Simulation summary

Compound	System	Method	Remark	Ionization energy [eV]
tungsten dichloride dioxide	S dopant on a Cl site (S(Cl)) in a sheet, dopant: S, 25%	DFT (r2SCAN)	doubtful	7.2